Within r2SCAN+U, Ba2MnSi2O7 (space group P-421m) is found to have an elastic constant C11 of 138 GPa, an elastic constant C12 of 74.4 GPa, an elastic constant C13 of 60.8 GPa, an elastic constant C33 of 125 GPa, an elastic constant C44 of 39.8 GPa and an elastic constant C66 of 42.8 GPa. Within r2SCAN+rVV10, CeH2Cl6 (space group C2/c) is found to have a convex hull distance ΔE_hull of 48 meV/atom, an E_coh per atom of 3.39 eV atom⁻¹ and a ρ_calc of 2.70 g/cm³. Cr3FeIr12 (space group P4/mmm) was studied in r2SCAN, where its computed energy gap equals 0.00 eV. La6Ag5Ga (space group Immm) was studied in r2SCAN, where its computed energy gap equals 0.00 eV. CrMo2Ti (space group F-43m) was studied in r2SCAN, where its plasma energy ħω_p equals 5.31 eV, its v_F,rms equals 4.48 ×10⁵ m/s and its ρ_0λ product equals 8.26 ×10⁻¹⁶ Ω m². AuInF6 (space group P41212) was studied in r2SCAN, where its m_e* equals 32.00 m0. Na2DyTmS4 (space group P2/m) was studied in r2SCAN, where its V/N equals 22.2 Å3/atom. Within r2SCAN+U, KMgUCl6 (space group P-31c) is found to have a saturation magnetic polarisation J_s of 0.13 T. AgPd2Zn9 (space group P4/mmm) was studied in r2SCAN, where its average atomic basin volume of palladium from Bader analysis equals 17.6 Å^3, its average atomic basin volume of silver from Bader analysis equals 17.6 Å^3 and its average atomic basin volume of zinc from Bader analysis equals 13.0 Å^3. Within r2SCAN+rVV10, AsBa6I3Pt2 (space group C2/m) is found to have an average atomic basin volume of barium from Bader analysis of 29.9 Å^3, an average atomic basin volume of platinum from Bader analysis of 43.0 Å^3, an average atomic basin volume of arsenic from Bader analysis of 45.6 Å^3 and an average atomic basin volume of iodine from Bader analysis of 53.0 Å^3. Within r2SCAN, GaInLa2Zn2 (space group P3m1) is found to have an ε_2^inter(0.5 eV) of 6.5, an ε_2^inter(0.75 eV) of 23, an ε_2^inter(1 eV) of 43, an ε_2^inter(1.25 eV) of 45, an ε_2^inter(1.5 eV) of 40 and an ε_2^inter(2 eV) of 21. Within r2SCAN, BaAg2F8 (space group I422) is found to have a V/N of 17.6 Å3/atom.